DFT results

monoclinic KBiP2S7 (P2_1/c) / r²SCAN+rVV10 / bulk over shear modulus 2.02 / longitudinal sound speed 3.53 km/s / transverse sound speed 1.93 km/s / mean sound speed 2.15 km/s / Debye temperature 221 K / minimum lattice thermal conductivity 0.49 W/(m K)
rhombohedral SbS24I3 (R3m) / r²SCAN+rVV10 / bulk over shear modulus 1.73 / longitudinal sound speed 2.71 km/s / transverse sound speed 1.55 km/s / mean sound speed 1.72 km/s / Debye temperature 169 K / minimum lattice thermal conductivity 0.35 W/(m K)